Task: estimate the LDA result for Co6MnTi (space group P4/mmm, No. 123).
Answer: magnetic moment 0.04 μB/atom

Q: What does r2SCAN+D3(BJ) give for Au2GeSe3 (space group Cmc21, No. 36)?
A: The longest distance from Au to its first shell of neighbours is 2.442 Å.

Q: What does MACE-MPA-0 (machine-learned potential) give for SnFeTl2Te4 (space group I-42m, No. 121)?
A: The highest zone-centre vibration of the computed cell is 192.2 cm⁻¹.

Q: What does r²SCAN give for In3Zn5La2 (space group P-4m2, No. 115) (remark: doubtful)?
A: The density of states within about 0.2 eV of the Fermi level is 0.317 states/eV per atom.

Task: estimate the r²SCAN result for ordered Si0.5Sn0.5 (space group P63mc, No. 186).
Answer: bulk modulus 64 GPa

Q: What does r²SCAN give for Pb3SeTe2 (space group P-3m1, No. 164)?
A: The elastic Debye temperature is 189.3 K.

Task: estimate the MACE-MPA-0 (machine-learned potential) result for CdNiPt4 (space group P4/mmm, No. 123).
Answer: elastic constant C44 82.43 GPa, Poisson's ratio (Hill average) 0.351, longitudinal speed of sound in a polycrystal 4.129 km/s, transverse speed of sound in a polycrystal 1.981 km/s and elastic Debye temperature 266.0 K

Q: What does PBEsol give for TiMgH6 (space group R-3, No. 148)?
A: The formation energy is 0.14 eV/atom.

Task: estimate the LDA result for InScCS (space group P2/m, No. 10) (+1.5% uniaxial strain along [001]).
Answer: density of states within about 0.2 eV of the Fermi level 0.174 states/eV per atom

Q: What does PBEsol give for ULi4O5 (space group I4/m, No. 87)?
A: The lowest optical phonon at the zone centre (negative if imaginary) is 189.7 cm⁻¹, the mean electronic relative permittivity is 4.312, the long-wavelength refractive index (mean over directions) is 2.076 and the birefringence (extraordinary less ordinary index) is 0.074.

Task: estimate the r²SCAN result for AuPd8Ge2 (space group C2/m, No. 12) (-3% biaxial strain in the (001) plane).
Answer: calculated band gap 0.00 eV

Q: What does MACE-MPA-0 (machine-learned potential) give for Al4BN4Sb (space group R3m, No. 160)?
A: The lowest optical phonon at the zone centre (negative if imaginary) is 48.67 cm⁻¹.

Q: What does PBEsol give for Pb7S5SeTe (space group R3m, No. 160)?
A: The volume is 27.1 Å³/atom.

Task: estimate the PBEsol result for NiPt2Mg (space group P4/mmm, No. 123) (spins alternating (100) planes).
Answer: density of states within about 0.4 eV of the Fermi level 0.940 states/eV per atom, spin polarisation near the Fermi level -13.20 % and energy relative to the ferromagnetic start 0.00 meV per Ni atom

Task: estimate the LDA result for Ir2FeNb (space group P4/mmm, No. 123).
Answer: formation energy -0.47 eV/atom

Task: estimate the PBEsol result for Al4Pt2CoTa (space group P4/mmm, No. 123).
Answer: volume 14.2 Å³/atom

Task: estimate the HSE06 result for GaB4P5 (space group R3m, No. 160) (remark: doubtful).
Answer: calculated band gap 0.23 eV

Q: What does PBEsol give for PdPtNi6 (space group Fm-3m, No. 225)?
A: The density of states within about 0.2 eV of the Fermi level is 1.588 states/eV per atom, the spin polarisation near the Fermi level is -75.46 % and the largest spin moment on one atom is 0.713 μB.

Q: What does r2SCAN+rVV10 give for PbY4PTe2 (space group Imma, No. 74)?
A: The formation energy is -1.43 eV/atom.

Task: estimate the WC result for Y5CN4 (space group I4/m, No. 87).
Answer: density of states within about 0.2 eV of the Fermi level 0.350 states/eV per atom

Task: estimate the PBEsol+D3(BJ) result for Li12As2BiP (space group Imm2, No. 44) (-3.6% uniaxial strain along [010], other dimensions held).
Answer: electron effective mass 0.27 m_e

Q: What does r2SCAN+D3(BJ) give for C26H26Br2N2Te3 (space group P-1, No. 2) (remark: doubtful: it includes the strain energy of another functional's geometry)?
A: The formation energy is 0.01 eV/atom.

Task: estimate the HSE06+D3 result for Na2H16SO12 (space group P-1, No. 2) (+1.5% biaxial strain in the (001) plane).
Answer: lattice constant a 7.998 Å, lattice constant b 8.191 Å, lattice constant c 8.112 Å, density 1.799 g/cm³, mean distance to the nearest neighbour 1.145 Å and shortest distance from Na to its first shell of neighbours 2.345 Å

Q: What does r²SCAN give for NiV8 (space group I4/mmm, No. 139)?
A: The lattice constant a is 8.745 Å, the lattice constant c is 3.031 Å, the density is 6.680 g/cm³ and the mean distance to the nearest neighbour is 2.546 Å.